| formula | system | theory | remark | result |
|---|---|---|---|---|
| bare Ru(0001) surface | reaction HfCp2Cl2 → Hf(C5H5)2Cl* + Cl* (HfCp2Cl2 = dichlorobis(cyclopentadienyl)hafnium) at a full inhibitor layer of acetylacetone (enol) (bound by Hacac → C5H7O2* + ½ H2; 2.5 per nm²), 1.57 nm² surface unit cell, gas-phase pressure of 10 Pa | transition-state theory on optB88-vdW//r²SCAN+rVV10 | not checked against measurements; from a constrained structure, not a true saddle; the inhibitors move aside, over an unknown barrier; the top may be a constrained point on the way into the layer; with estimated vibrations | log10 of the first-order rate constant for reaction of the adsorbed species, in s⁻¹, at 250 °C 4.3 |
| amorphous HfO2 with 6.7 OH per nm² | reaction O-[C3H9Si]* + HfCp2Me2 → O-Hf(C5H5)2Me* + [C3H9Si]Me (HfCp2Me2 = bis(cyclopentadienyl)dimethylhafnium) at a full inhibitor layer of (dimethylamino)trimethylsilane (bound by SiMe3(NMe2) + H* → SiC3H9* + C2H7N; 2.5 per nm²), 1.19 nm² cell, gas at 10 Pa | transition-state theory on ωB97M-V//r²SCAN+rVV10 | not checked against measurements; from a constrained structure, not a true saddle; one patch of a glass that a learned potential made; with estimated vibrations | log10 of the first-order rate constant for reaction of the adsorbed species, in s⁻¹, at 250 °C -24.8 |
| bare W(110) | reaction MoCl5 → MoCl4* + Cl* at a full inhibitor layer of HCOOH (bound by HCOOH → CHO2* + ½ H2; 7.4 per nm²), 1.48 nm² cell, gas at 10 Pa | transition-state theory on optB88-vdW//r²SCAN+rVV10 | not checked against measurements; from a constrained structure, not a true saddle; the inhibitors move aside, over an unknown barrier; the top may be a constrained point on the way into the layer; with estimated vibrations | log10 of the first-order rate constant for reaction of the adsorbed species, in s⁻¹, at 400 °C 3.2 |
| wurtzite CoO(0001) with 5.7 bridging OH per nm² (a model of native cobalt oxide) | reaction O-H* + Ru(EtCp)2 → O-Ru(EtCp)* + EtCpH (Ru(EtCp)2 = bis(ethylcyclopentadienyl)ruthenium) at a full inhibitor layer of aniline (bound by aniline + OH* → C6H6N* + H2O; 3.6 per nm²), less one molecule per cell,, 1.40 nm² surface unit cell, gas-phase pressure of 10 Pa | transition-state theory on rev-vdW-DF2//r²SCAN+rVV10 | not checked against measurements; the reference layer relaxed to a lower form; this method nearly closes the oxide's gap; with estimated vibrations | log10 of the first-order rate constant for reaction of the adsorbed species, in s⁻¹, at 250 °C -17.1 |
| amorphous Al$_2$O$_3$ with 7.2 OH per 100 Å² of surface | reaction O-H* + Mo(MeCp)(CO)2(NO) → O-Mo(CO)2(NO)* + MeCpH (Mo(MeCp)(CO)2(NO) = dicarbonyl(methylcyclopentadienyl)(nitrosyl)molybdenum) at a full inhibitor layer of aniline (bound by aniline + OH* → C6H6N* + H2O; 4.5 per nm²), less one molecule per cell,, 1.11 nm² surface unit cell, gas-phase pressure of 10 Pa | transition-state theory on ωB97M-V//r²SCAN+rVV10 | not checked against measurements; from a constrained structure, not a true saddle; one patch of a glass that a learned potential made; the slab has a lower form; with estimated vibrations | log10 of the first-order rate constant for reaction of the adsorbed species, in s⁻¹, at 250 °C -32.9 |
| bare Mo(110) surface | reaction MoO2(acac)2 → MoO(acac)2* + O* (MoO2(acac)2 = bis(acetylacetonato)dioxomolybdenum) at a full inhibitor layer of butanethiol (bound by BuSH → C4H9S* + ½ H2; 5.9 per nm²), 1.54 nm² surface unit cell, gas-phase pressure of 10 Pa | transition-state theory on rev-vdW-DF2//r²SCAN+rVV10 | not checked against measurements; from a constrained structure, not a true saddle; with estimated vibrations | log10 of the first-order rate constant for reaction of the adsorbed species, in s⁻¹, at 250 °C -46.1 |
| amorphous SiO$_2$ with 4.1 OH per 100 Å² of surface | reaction [C2F3O2]* + Mo(CO)6 → [C2F3O2]Mo(CO)5* + CO at a full inhibitor layer of CF3COOH (bound by CF3COOH + OH* → C2O2F3* + H2O; 3.4 per nm²), less one molecule per cell,, 1.45 nm² surface unit cell, gas-phase pressure of 10 Pa | transition-state theory on optB88-vdW//r²SCAN+rVV10 | not checked against measurements; an unconfirmed saddle; one patch of a glass that a learned potential made; the slab has a lower form; with estimated vibrations | log10 of the first-order rate constant for reaction of the adsorbed species, in s⁻¹, at 250 °C -1.3 |
| OH-covered Cu$_2$O(100) (5.6 bridging OH per nm²), a model for native Cu oxide | reaction Hf(NMe2)4 → Hf(NMe2)3* + NMe2* (Hf(NMe2)4 = tetrakis(dimethylamido)hafnium) at a full inhibitor layer of ethanol (bound by EtOH + OH* → C2H5O* + H2O; 5.6 per nm²), less one molecule per cell,, 1.43 nm² surface unit cell, gas-phase pressure of 10 Pa | transition-state theory on HSE06-D3(BJ)//r²SCAN+rVV10 | not checked against measurements; an unconfirmed saddle; with estimated vibrations | log10 of the first-order rate constant for reaction of the adsorbed species, in s⁻¹, at 250 °C -13.3 |
| hydroxylated monoclinic ZrO$_2$(-111) with 4.5 bridging OH nm⁻² | reaction O-[C3H9Si]* + MoO2Cl2 → O-MoO2Cl* + [C3H9Si]Cl at a full inhibitor layer of (dimethylamino)trimethylsilane (bound by SiMe3(NMe2) + H* → SiC3H9* + C2H7N; 3.0 per nm²), less one molecule per cell,, 1.33 nm² surface unit cell, gas-phase pressure of 10 Pa | transition-state theory on rev-vdW-DF2//r²SCAN+rVV10 | not checked against measurements; with estimated vibrations | log10 of the first-order rate constant for reaction of the adsorbed species, in s⁻¹, at 400 °C 2.5 |
| β-Si3N4(0001) with 6.0 OH and 6.0 NH per nm² | reaction N-H* + Hf(NMe2)4 → N-Hf(NMe2)3* + HNMe2 (Hf(NMe2)4 = tetrakis(dimethylamido)hafnium) at a full inhibitor layer of bis(dimethylamino)dimethylsilane (bound by SiMe2(NMe2)2 + H* → SiC4H12N* + C2H7N; 2.0 per nm²), 1.50 nm² cell, gas at 10 Pa | transition-state theory on rev-vdW-DF2//r²SCAN+rVV10 | not checked against measurements; a surface atom is drawn up, over an unknown barrier; from a constrained structure, not a true saddle; other bonds change too; the slab has a lower form; with estimated vibrations | log10 of the first-order rate constant for reaction of the adsorbed species, in s⁻¹, at 250 °C -36.7 |
| bare Co(0001) surface | reaction HfCl4 → HfCl3* + Cl* at a full inhibitor layer of ethanol (bound by EtOH → C2H5O* + ½ H2; 5.4 per nm²), less one molecule per cell,, 1.47 nm² surface unit cell, gas-phase pressure of 10 Pa | transition-state theory on rev-vdW-DF2//r²SCAN+rVV10 | not checked against measurements; from a constrained structure, not a true saddle; the inhibitors move aside, over an unknown barrier; the reference layer relaxed to a lower form; the top may be a constrained point on the way into the layer; with estimated vibrations | log10 of the first-order rate constant for reaction of the adsorbed species, in s⁻¹, at 250 °C 8.6 |
| Si(100)-2×1:H, with a single H on every dimer atom | reaction SiH2I2 → SiH2I* + I* (opening one of the surface's Si-Si bonds), 1.18 nm² surface unit cell, gas-phase pressure of 10 Pa | transition-state theory on HSE06-D3(BJ)//r²SCAN+rVV10 | r2SCAN+rVV10 missed its lab check on sticking probabilities; with estimated vibrations | log10 of the first-order rate constant for reaction of the adsorbed species, in s⁻¹, at 250 °C -4.3 |
| bare Cu(111) | reaction AlMe2(OiPr) → C5H12AlO* + H* (by C-H scission; AlMe2(OiPr) = isopropoxodimethylaluminium) at a full inhibitor layer of acetic acid (bound by AcOH → C2H3O2* + ½ H2; 6.7 per nm²), 1.48 nm² cell, gas at 10 Pa | transition-state theory on optB88-vdW//r²SCAN+rVV10 | not checked against measurements; the inhibitors move aside, over an unknown barrier; with estimated vibrations | log10 of the first-order rate constant for reaction of the adsorbed species, in s⁻¹, at 250 °C -4.5 |
| clean TiN (100) facet | reaction ZnEt2 → ZnEt* + Et* (ZnEt2 = diethylzinc), 1.16 nm² surface unit cell, gas-phase pressure of 10 Pa | transition-state theory on rev-vdW-DF2//r²SCAN+rVV10 | this method missed its lab check on sticking probabilities; with estimated vibrations | log10 of the first-order rate constant for reaction of the adsorbed species, in s⁻¹, at 250 °C 2.3 |
| amorphous TiO$_2$ with 4.1 OH per 100 Å² of surface | reaction [C5H5N]H* + HfCl4 → [C5H5N]HfCl3* + HCl at a full inhibitor layer of pyridine (bound by pyridine + H* → C5H6N*; 1.4 per nm²), less one molecule per cell,, 1.46 nm² surface unit cell, gas-phase pressure of 10 Pa | transition-state theory on optB88-vdW//r²SCAN+rVV10 | not checked against measurements; one patch of a glass that a learned potential made; with estimated vibrations | log10 of the first-order rate constant for reaction of the adsorbed species, in s⁻¹, at 250 °C -13.1 |